Simulation summary

* monoclinic TiSn2S6 (No. 12): PBE+D3(BJ) lattice constant a 12.93 Å, lattice constant b 3.571 Å, lattice constant c 8.539 Å, density 4.147 g/cm³, mean distance to the nearest neighbour 2.501 Å, β of the conventional cell 104.0 °
* BiSbSTe2, sheet: GLLB-SC calculated band gap 1.64 eV
* orthorhombic ZrPtSi2 (No. 26), (010) surface, slab thickness = 13.9 Å: PBEsol mean distance to the nearest neighbour 2.532 Å, distance between the film's outermost nuclei 12.82 Å, shortest distance between two atoms 2.445 Å
* rhombohedral GeSb2SeTe3 (No. 160), freestanding sheet, 1 layer thick: rev-vdW-DF2 calculated band gap 0.29 eV